Simulation summary

NiMgSrH4 (P213)
functional: r²SCAN
bulk modulus: 52 GPa

CrY3S6 (Pnnm)
functional: r²SCAN
mean Bader charge (Y): 2.02 e
mean Bader charge (Cr): 1.42 e
mean Bader charge (S): -1.25 e

Pd2LaCa (Amm2)
functional: r²SCAN
bulk modulus: 61 GPa

Y8SiP3Te4 (R-3m)
functional: r²SCAN+rVV10
unscreened plasma energy of free electrons: 3.69 eV
least unscreened plasma energy over polarisations: 2.68 eV
lowest plasmon: 1.24 eV
width of clear window above plasmon: 0.06 eV
sunlight absorbed by an opaque piece: 63 %
daylight through a 10 nm film: 51 %

Mo2YKO8 (P-3m1)
functional: r²SCAN
hole mass (in the ab plane): 3.3 m_e
hole mass (along c): 5.8 m_e

Y2O2(CO3) (Ama2)
functional: r²SCAN
electron density of states mass: 1.9 m_e
effective density of conduction states at 300 K: 6.4e+19 per cm³
distance to the next conduction band: 0.00 eV
hole mass: 2.8 m_e
hole density of states mass: 7.2 m_e
effective density of valence states at 300 K: 4.8e+20 per cm³

FeCoNiGa (F-43m)
functional: r²SCAN
mean Bader charge (Fe): 0.41 e
mean Bader charge (Co): -0.19 e
mean Bader charge (Ni): -0.41 e
mean Bader charge (Ga): 0.19 e

Zn3Pt12W (P4/mmm)
functional: r²SCAN
unscreened plasma energy of free electrons: 3.68 eV
least unscreened plasma energy over polarisations: 2.66 eV
plasmonic quality −ε1/ε2 at 633 nm: 0.29
sunlight absorbed by an opaque piece: 34 %
daylight through a 10 nm film: 15 %
width of hyperbolic range: 0.00 eV

Ga2FeSe2S2 (C2)
functional: r²SCAN
net moment: 0.00 μB/atom

Ni2Er5Te2 (Cmcm)
functional: r²SCAN
shear modulus: 31.8 GPa
Young's modulus: 81.9 GPa
Poisson ratio: 0.29
density: 9.27 g/cm³
hydrostatic bulk modulus: 64.4 GPa
universal anisotropy index: 0.24

Ba3Cr2NpO9 (P-3m1)
functional: r²SCAN+U
nearest neighbours (Cr–O): 1.98 Å
nearest neighbours (Np–O): 2.07 Å
nearest neighbours (Ba–O): 2.76 Å

PdNiY3 (C2/m)
functional: r²SCAN
mean Bader charge (Y): 1.32 e
mean Bader charge (Ni): -1.96 e
mean Bader charge (Pd): -1.99 e

Ba2IF3 (P-3m1)
functional: r²SCAN
distance to the next valence band: 0.00 eV

AsSBr (P21/c)
functional: r²SCAN+rVV10
quadrupole coupling size (S): 27.2 MHz
highest NQR line (S): 14.5 MHz
field gradient Vzz (Br): 47.6 ×10²¹ V/m²
field gradient's asymmetry (Br): 0.13
quadrupole coupling size (Br): 355 MHz
highest NQR line (Br): 178 MHz

Sn3Ga4Sr11 (Fm-3m)
functional: r²SCAN
density: 4.16 g/cm³

C18H16BrNO2 (P-1)
functional: r²SCAN+rVV10 shifted to the HSE06 gap
refractive index at long wavelengths: 1.84
electronic permittivity: 3.38
refractive index at 589 nm: 1.91
birefringence at long wavelengths: 0.327
birefringence at 589 nm: 0.391
Abbe number: 16

Au2EuGe2 (I4/mmm)
functional: r²SCAN
shear modulus: 26.3 GPa
Young's modulus: 71.4 GPa
Poisson ratio: 0.36
density: 11 g/cm³
hydrostatic bulk modulus: 81.9 GPa
universal anisotropy index: 1.5

GaTi10Sb6 (P-31m)
functional: r²SCAN
states at the Fermi level per eV per atom of its element (Ti 3d): 0.98
states at the Fermi level per eV per atom of its element (Ga 4s): 0.007
states at the Fermi level per eV per atom of its element (Ga 4p): 0.086
states at the Fermi level per eV per atom of its element (Sb 5s): 0.007
states at the Fermi level per eV per atom of its element (Sb 5p): 0.072

CrInSeF2 (P4/mmm)
functional: r²SCAN
electrons per atom (filled shells, Se 4p): 4.5
band centre from the Fermi level (filled shells, Se 4p): -4.07 eV
electrons per atom (filled shells, F 2p): 5.6
band centre from the Fermi level (filled shells, F 2p): -6.69 eV

ZnCuRb2F6 (Pmmm)
functional: r²SCAN+U
energy above hull: 26 meV/atom
density: 4.99 g/cm³

AgPdTeO6 (P-31c)
functional: r²SCAN
electrons per atom (filled shells, Te 5p): 1.2
band centre from the Fermi level (filled shells, Te 5p): -5.99 eV
electrons per atom (filled shells, O 2p): 4.9
band centre from the Fermi level (filled shells, O 2p): -3.40 eV

V2ScAgO7 (C2)
functional: r²SCAN
mean electron mass: 2.90 m_e

LaWGe3 (P63/mmc)
functional: r²SCAN
permittivity at 633 nm (ε1): 13
permittivity at 633 nm (ε2): 18

CrV2P3O12 (C2/c)
functional: r²SCAN+U
energy above hull: 60 meV/atom
density: 3.44 g/cm³